Computed values

Within r2SCAN, CaAg$_{2}$Si$_{2}$ [P4/nmm] is found to have a net magnetization of 0.00 μB/atom.